Calculated properties

Calculations on Ba2ZnSb2(010) covered by W5Si3(110) with r²SCAN+rVV10 (remark: this method failed a lab check: work of separation) yield a work of separation of 1.45 J/m².

Calculations on Ru2Si/CdSe(0001) with r²SCAN yield an interface energy of 1.22 J/m².

Calculations on NdAlO3(01-12) covered by Al(100), coincidence cell 3 with r²SCAN+rVV10 (remark: this method failed a lab check: work of separation) yield a work of separation of 1.66 J/m².

Calculations on the Zr2InN(0001)/InP(111)B contact, coincidence cell 2 with r²SCAN+rVV10 with HSE06 band edges (remark: this method failed a lab check: a barrier's change between two metals on one substrate) yield an electron barrier of 0.249 eV and a hole barrier of 1.13 eV.

Calculations on the Ba3TiS5(001)/Cu2ZnSnSe4(001) heterojunction with r²SCAN+rVV10 with HSE06 band edges yield a valence offset (film less substrate) of -0.163 eV and a conduction offset (film less substrate) of 1.28 eV.

Calculations on AlF3(0001) covered by TiSe2(0001) with r²SCAN+rVV10 (remark: this method failed a lab check: work of separation) yield a work of separation of 0.153 J/m².

With r²SCAN+rVV10 with HSE06 band edges, we obtain for the Bi2O2Se(101)/Si(100) heterojunction, coincidence cell 4 a valence offset (film less substrate) of -0.706 eV and a conduction offset (film less substrate) of -0.873 eV.

With r²SCAN+rVV10 with HSE06 band edges, we obtain for monolayer ZrSe2/NbSe2 (remark: this method failed a lab check: a barrier's change between two contacts, against spectra) an electron barrier of 0.751 eV and a hole barrier of 0.292 eV.